DFT results

compound, symmetry, method, extinction coefficient k of the film at 248 nm, index of refraction of the film at 248 nm
LiMgNi2Ga2, P-3m1, "r2SCAN, with independent particles", 2.57, 1.84
KCu4Sb2, R-3m, "r2SCAN+rVV10, with independent particles", 1.97, 1.67
Y3Pd2Au3, P4/mmm, "r2SCAN, with independent particles", 2.24, 2.32
ordered CdSe0.75S0.25, Pmn2_1, "r2SCAN+rVV10 with the gap of HSE06, with independent particles", 1.29, 2.89
Sn4SbSe7, P-3m1, "r2SCAN+rVV10, with independent particles", 2.27, 1.58
SrZnBi2, I4/mmm, "r2SCAN, with independent particles", 2.77, 1.45
As8Te3, R-3m, "r2SCAN+D4, with independent particles", 2.49, 1.24
SrRu2Zn2B, P4/mmm, "r2SCAN, with independent particles", 1.44, 1.62
Y5SiS4, I4/m, "r2SCAN, with independent particles", 1.09, 2.27
CaFe3Si4O12, C2, "r2SCAN+U with the gap of HSE06, with independent particles", 0.02, 1.89
Mn2VO5, C2/c, "r2SCAN+U with the gap of HSE06, with independent particles", 0.96, 2.64
MnVO4, Cmcm, "r2SCAN with the gap of HSE06, with independent particles", 0.37, 2.74
Pd7Ag, Fm-3m, "r2SCAN, with independent particles", 2.06, 1.23
UNi4Cu, F-43m, "r2SCAN, with independent particles", 2.57, 1.92
K2NiF4-type Sr2CoO4, -, "r2SCAN, with independent particles", 0.61, 1.95
Sb4Se3, R-3m, "r2SCAN+rVV10, with independent particles", 2.49, 0.94
layered perovskite Sr2RuO4, I4/mmm, "r2SCAN, with independent particles", 0.49, 2.14
Ni6GeO8, Fm-3m, "r2SCAN+U with the gap of HSE06, with independent particles", 0.28, 3.00
MnZrO3, R3c, "r2SCAN with the gap of HSE06, with independent particles", 0.41, 2.33
Cu2MnSiS4, Pmn2_1, "r2SCAN with the gap of HSE06, with independent particles", 0.83, 2.93
Tl5PbBi2, Pbam, "r2SCAN, with independent particles", 2.46, 0.75
Ta4FeGe, P4/mcc, "r2SCAN, with independent particles", 2.52, 2.47
Tl5Bi, C2/m, "r2SCAN+rVV10, with independent particles", 2.33, 0.86
TiO, Fm-3m, "r2SCAN, with independent particles", 0.14, 0.96